| compound | functional | remark | κAF(300 K) [W/(m·K)] | Dth at 300 K [mm²/s] |
|---|---|---|---|---|
| amorphous Al27.5Hf12.4O48.1N12 | r2SCAN+rVV10 | a learned potential made the glass; this method failed its lab check; its conductivities tend to be low | 0.981 | 0.397 |
| amorphous AsTe (atomic ratio As:Te = 27:73) | r2SCAN+rVV10 | a learned potential made the glass; this method failed its lab check; its conductivities tend to be low | 0.130 | 0.111 |
| amorphous AsSeS (atomic ratio As:Se:S = 43:17:40) | r2SCAN+rVV10 | a learned potential made the glass; this method failed its lab check; its conductivities tend to be low | 0.165 | 0.117 |
| amorphous In64Zn36 oxide | r2SCAN+rVV10 | a learned potential made the glass; this method failed its lab check; its conductivities tend to be low | 0.824 | 0.319 |
| amorphous BC (atomic ratio B:C = 55:45, density 1.719 g/cm³) | r2SCAN+rVV10 | a learned potential made the glass; this method failed its lab check; its conductivities tend to be low | 1.32 | 0.742 |
| amorphous Hf64Si22Zr14 oxide | r2SCAN+rVV10 | a learned potential made the glass; this method failed its lab check; its conductivities tend to be low | 0.755 | 0.317 |
| amorphous B27.4Na6.9P6O59.7 | r2SCAN+rVV10 | a learned potential made the glass; this method failed its lab check; its conductivities tend to be low | 0.677 | 0.357 |
| amorphous Zr31.6Sc2O66.3 | r2SCAN+rVV10 | a learned potential made the glass; this method failed its lab check; its conductivities tend to be low | 1.06 | 0.417 |
| amorphous GeS (atomic ratio Ge:S = 15:85) | r2SCAN+rVV10 | a learned potential made the glass; this method failed its lab check; its conductivities tend to be low | 0.161 | 0.122 |
| amorphous As5Te4Se | r2SCAN+rVV10 | a learned potential made the glass; this method failed its lab check; its conductivities tend to be low | 0.138 | 0.106 |
| amorphous Zr25.7Mg11.5O62.8 | r2SCAN+rVV10 | a learned potential made the glass; this method failed its lab check; its conductivities tend to be low | 1.09 | 0.422 |
| amorphous Sn29Al25In24Ga22 oxide | r2SCAN+rVV10 | a learned potential made the glass; this method failed its lab check; its conductivities tend to be low | 0.841 | 0.333 |
| amorphous Sn18.4In12.8Mg6.4O62.4 | r2SCAN+rVV10 | a learned potential made the glass; this method failed its lab check; its conductivities tend to be low | 0.779 | 0.316 |
| amorphous Ta19.4Nb5.3Zr3.2La1.5O70.5 | r2SCAN+rVV10 | a learned potential made the glass; this method failed its lab check; its conductivities tend to be low | 0.717 | 0.321 |
| amorphous Hf35Ti35Zr30 oxide | r2SCAN+rVV10 | a learned potential made the glass; this method failed its lab check; its conductivities tend to be low | 0.923 | 0.365 |
| amorphous Ta23.7Hf4.2Al1.8O70.3 | r2SCAN+rVV10 | a learned potential made the glass; this method failed its lab check; its conductivities tend to be low | 0.658 | 0.302 |
| amorphous AgGeSeS (atomic ratio Ag:Ge:Se:S = 10:17:45:28) | r2SCAN+rVV10 | a learned potential made the glass; this method failed its lab check; its conductivities tend to be low | 0.156 | 0.108 |
| amorphous Al60Hf28Si12 oxynitride with 30% N | r2SCAN+rVV10 | a learned potential made the glass; this method failed its lab check; its conductivities tend to be low | 0.940 | 0.398 |
| amorphous SiC1.231N0.333 (density 2.506 g/cm³) | r2SCAN+rVV10 | a learned potential made the glass; this method failed its lab check; its conductivities tend to be low | 1.16 | 0.596 |
| amorphous Zr25.3Hf4Ti4O66.7 | r2SCAN+rVV10 | a learned potential made the glass; this method failed its lab check; its conductivities tend to be low | 1.02 | 0.396 |
| amorphous InGeSe (atomic ratio In:Ge:Se = 16:46:38) | r2SCAN+rVV10 | a learned potential made the glass; this method failed its lab check; its conductivities tend to be low | 0.235 | 0.153 |
| amorphous Si23.7Ba10.1La5.1O53.2N7.9 | r2SCAN+rVV10 | a learned potential made the glass; this method failed its lab check; its conductivities tend to be low | 0.557 | 0.308 |
| amorphous Hf47Ti29Lu24 oxide | r2SCAN+rVV10 | a learned potential made the glass; this method failed its lab check; its conductivities tend to be low | 0.832 | 0.324 |
| amorphous Al25.4Mg14.4Zr2.5O57.6 | r2SCAN+rVV10 | a learned potential made the glass; this method failed its lab check; its conductivities tend to be low | 1.43 | 0.569 |
| amorphous GeAsTeS (atomic ratio Ge:As:Te:S = 7:7:43:43) | r2SCAN+rVV10 | a learned potential made the glass; this method failed its lab check; its conductivities tend to be low | 0.140 | 0.112 |
| amorphous Ga50Hf50 oxide | r2SCAN+rVV10 | a learned potential made the glass; this method failed its lab check; its conductivities tend to be low | 0.801 | 0.317 |
| amorphous Si72Al28 oxynitride with 51% N | r2SCAN+rVV10 | a learned potential made the glass; this method failed its lab check; its conductivities tend to be low | 1.26 | 0.606 |
| amorphous Si34.7O56.8N8.5 | r2SCAN+rVV10 | a learned potential made the glass; this method failed its lab check; its conductivities tend to be low | 0.996 | 0.578 |
| amorphous In15.4Ge7.9Sn6.8Si5.7O64.1 | r2SCAN+rVV10 | a learned potential made the glass; this method failed its lab check; its conductivities tend to be low | 0.656 | 0.284 |
| amorphous Al24.8Mg6.9B5.7Si3.3O59.3 | r2SCAN+rVV10 | a learned potential made the glass; this method failed its lab check; its conductivities tend to be low | 1.23 | 0.529 |
| amorphous Hf16Ta14.8O69.1 | r2SCAN+rVV10 | a learned potential made the glass; this method failed its lab check; its conductivities tend to be low | 0.803 | 0.329 |
| amorphous SiC1.778 (density 2.043 g/cm³) | r2SCAN+rVV10 | a learned potential made the glass; this method failed its lab check; its conductivities tend to be low | 0.861 | 0.537 |